Fe2YGdO6 in Pmc21, No. 26
functional: r²SCAN+U
electron density-of-states effective mass: 3.9 m_0
effective DOS Nc (T = 300 K): 1.9e+20 cm^-3
energy offset of the next same-spin conduction band: 0.02 eV
hole effective mass: 2.5 m_0
hole DOS effective mass: 2.9 m_0
effective DOS Nv (T = 300 K): 1.3e+20 cm^-3

SnPuRb2Se4 in P2/m, No. 10
functional: r²SCAN+rVV10
electron density-of-states effective mass: 11 m_0
effective DOS Nc (T = 300 K): 8.7e+20 cm^-3
energy offset of the next same-spin conduction band: 0.00 eV
hole effective mass: 1.9 m_0
hole DOS effective mass: 7.1 m_0
effective DOS Nv (T = 300 K): 4.8e+20 cm^-3

RbCmW2O8 in C2/c, No. 15
functional: DFT (r2SCAN)
electron density-of-states effective mass: 6.4 m_0
effective DOS Nc (T = 300 K): 4e+20 cm^-3
energy offset of the next same-spin conduction band: 0.07 eV
hole effective mass: 19 m_0
hole DOS effective mass: 21 m_0
effective DOS Nv (T = 300 K): 2.5e+21 cm^-3

LiBi(BO3)2 in R-3
functional: DFT (r2SCAN)
electron density-of-states effective mass: 2.3 m_0
effective DOS Nc (T = 300 K): 8.7e+19 cm^-3
hole effective mass: 3.0 m_0
hole DOS effective mass: 16 m_0
effective DOS Nv (T = 300 K): 1.5e+21 cm^-3
energy separation between the two highest valence bands: 0.00 eV

RuNa2O3 in C2/c, No. 15
functional: DFT (r2SCAN)
electron density-of-states effective mass: 21 m_0
effective DOS Nc (T = 300 K): 2.5e+21 cm^-3
energy offset of the next same-spin conduction band: 0.00 eV
hole effective mass: 9.4 m_0
hole DOS effective mass: 9.0 m_0
effective DOS Nv (T = 300 K): 6.8e+20 cm^-3

Fe3LaCa2O8 in Pmc21, No. 26
functional: r²SCAN+U
electron density-of-states effective mass: 12 m_0
effective DOS Nc (T = 300 K): 1.1e+21 cm^-3
energy offset of the next same-spin conduction band: 0.00 eV
hole effective mass: 0.95 m_0
hole DOS effective mass: 2.3 m_0
effective DOS Nv (T = 300 K): 8.9e+19 cm^-3

Fe2CuRbBr8 in C2/m, No. 12
functional: r²SCAN+U+rVV10
electron density-of-states effective mass: 6.2 m_0
effective DOS Nc (T = 300 K): 3.9e+20 cm^-3
energy offset of the next same-spin conduction band: 0.03 eV
hole effective mass: 12 m_0
hole DOS effective mass: 7.8 m_0
effective DOS Nv (T = 300 K): 5.5e+20 cm^-3

CrNa2RbO4 in I-42m, No. 121
functional: r²SCAN+U
electron density-of-states effective mass: 4.1 m_0
effective DOS Nc (T = 300 K): 2.1e+20 cm^-3
energy offset of the next same-spin conduction band: 0.83 eV
hole effective mass: 8.1 m_0
hole DOS effective mass: 8.6 m_0
effective DOS Nv (T = 300 K): 6.4e+20 cm^-3

barium gallate (BaGa2O4) in Ama2, No. 40
functional: DFT (r2SCAN)
electron density-of-states effective mass: 0.39 m_0
effective DOS Nc (T = 300 K): 6.1e+18 cm^-3
energy separation to the next conduction band: 1.79 eV
hole effective mass: 3.1 m_0
hole DOS effective mass: 4.4 m_0
effective DOS Nv (T = 300 K): 2.3e+20 cm^-3

W2CoYO8 in P2, No. 3
functional: r²SCAN+U
electron density-of-states effective mass: 7.0 m_0
effective DOS Nc (T = 300 K): 4.7e+20 cm^-3
energy offset of the next same-spin conduction band: 0.04 eV
hole effective mass: 26 m_0
hole DOS effective mass: 12 m_0
effective DOS Nv (T = 300 K): 1e+21 cm^-3

CsPmTiSe4 in P21/m
functional: r²SCAN+rVV10
electron density-of-states effective mass: 3.6 m_0
effective DOS Nc (T = 300 K): 1.7e+20 cm^-3
energy separation to the next conduction band: 0.05 eV
hole effective mass: 1.0 m_0
hole DOS effective mass: 2.3 m_0
effective DOS Nv (T = 300 K): 8.9e+19 cm^-3

C3H9SBr in P21/m, No. 11
functional: r²SCAN+rVV10
electron density-of-states effective mass: 1.7 m_0
effective DOS Nc (T = 300 K): 5.4e+19 cm^-3
energy separation to the next conduction band: 0.18 eV
hole effective mass: 6.8 m_0
hole DOS effective mass: 8.3 m_0
effective DOS Nv (T = 300 K): 6e+20 cm^-3